First-principles data

rev-vdW-DF2 gives ReO3-type TiF₃ (remark: not checked against measurements; open d shells are described poorly without a U) an enthalpy of formation at 298 K from solid Ti and F₂ gas at 1 bar (harmonic approximation) of -3.418 eV per atom.
r²SCAN-D4/SMD//B3LYP-D4 with 12 explicit outer waters predicts that H₃SiO₄⁻ binding to [In(H₂O)₆]³⁺ in water (giving [In(H₃SiO₄)(H₂O)₅]²⁺ + H₂O) (ligand, in any protonation state: silicate) (remark: the same calculation in ωB97M-V/SMD missed its lab check; the method's mean absolute error on like measurements is 1.9 log units) has a base-10 logarithm of the binding constant K at 25 °C of 4.2.
r²SCAN-D4/SMD//B3LYP-D4 with 12 explicit outer waters gives the acid dissociation [Cd(C₃H₄N₂)(H₂O)₅]²⁺ ⇌ [Cd(C₃H₄N₂)(OH)(H₂O)₄]⁺ + H⁺ in water (ligand, in any protonation state: imidazole) (remark: the same calculation in ωB97M-V/SMD missed its lab check; the method's mean absolute error on like measurements is 2.6 log units) an acid dissociation constant (pKa) at 25 °C of 6.6.
PBEsol on r²SCAN geometries predicts that vacancy-mediated migration of tungsten in Nb₄N₃ (I4/mmm, No. 139) (substituting for Nb, as a complex with a vacant Nb site) (remark: not checked against measurements; activation energies built on it missed their lab check) has a migration barrier within the (001) plane of 3.76 eV, an upper bound on the migration barrier for three-dimensional diffusion of 4.76 eV and a maximum saddle-point energy of the dopant-moving jumps, with the lowest dopant–vacancy pair as zero of 3.76 eV.
DFT-HSE06 predicts that interstitial Ni inside the layer in free-standing monolayer 2H-MoSe2 has a stable charge state at midgap Fermi level of 0.00 e, a q_max (stable charge states) of 0.00 e and a lower end of the range of stable charges of -1 e.
scalar-relativistic r²SCAN predicts that an isolated neutral Ag–Te atom pair (energetically lowest electronic state obtained) has an energy of the second-lowest electron configuration found relative to the lowest at r = 1.2 Å of 0.87 eV, an energy of the second-lowest electron configuration found relative to the lowest at r = 1.3 Å of 0.05 eV, an energy of the second-lowest electron configuration found relative to the lowest at r = 1.4 Å of 0.50 eV and an energy of the second-lowest electron configuration found relative to the lowest at r = 1.5 Å of 0.84 eV.
RPBE//rev-vdW-DF2 predicts that AlClI(ads) → AlI(ads) + Cl(ads) on NiAl(110) with mixed Al/Ni termination has an activation barrier relative to the adsorbed reactant of 0.54 eV.
a collision-limit estimate on ωB97M(2)//PBE0-D3(BJ) gives the gas-phase reaction ZrF2Cl2 → ZrF2Cl + Cl (remark: not checked against measurements) a common logarithm of an upper bound on the high-pressure-limit rate constant in s⁻¹ at 200 °C of -36.5, a common logarithm of an upper bound on the high-pressure-limit rate constant in s⁻¹ at 300 °C of -27.2 and a common logarithm of an upper bound on the high-pressure-limit rate constant in s⁻¹ at 400 °C of -20.6.
r²SCAN molecular dynamics predicts that the recoil ejection of O from the surface of bare α-Al2O3(0001) (kick 25° from the outward normal at a random open azimuth to the O atom, which has 3 O-Al bonds to the surface and lies 0.14 Å below the highest atom, 1.37 nm² cell at 0 K, one trajectory after a recoil of 14.09 eV) has an elevation of O relative to its starting height at an elapsed time of 44.97 fs of 3.53 angstrom, an elevation of O relative to its starting height at an elapsed time of 55.71 fs of 4.01 angstrom, an elevation of O relative to its starting height at an elapsed time of 69.5 fs of 4.51 angstrom and an elevation of O relative to its starting height at an elapsed time of 86.57 fs of 5.04 angstrom.
RPBE-D3//r²SCAN+rVV10 gives imidazole adsorbed on diamond(100)-(2×1), with one H on each dimer atom (coverage 0.99 per nm², intact) (remark: not checked against measurements) an adsorption energy (negative if bound) of -0.33 eV.
HSE06 ΔSCF on r²SCAN geometries gives bismuth on a lattice site complexed with tin on a lattice site (Bi_Si–Sn_Si) in Si (charge +1, atom: Bi with 3 Si at 2.60 to 2.61 Å and 1 Sn at 2.79 Å, part of the defect) (remark: such values missed their lab check, which had only other elements; one k-point can split like atoms by about 0.3 eV; the frozen core may make Bi's shifts too large) a Bi 4f core-level binding energy shift relative to substitutional Bi on the Si site in charge state +1 of -0.13 eV.
HSE06//r²SCAN+rVV10 predicts that the removal of one surface atom as ZrF4(g) on initially bare monoclinic ZrO2(-111), after adsorbing 5.3 HF per nm² (1.33 nm² cell) (remark: not checked against measurements; a rebuilt layer, which a real surface needn't reach; an upper bound) has an energy cost of removal at the easiest site found, with any ligands abstracted from the surface of 5.26 eV.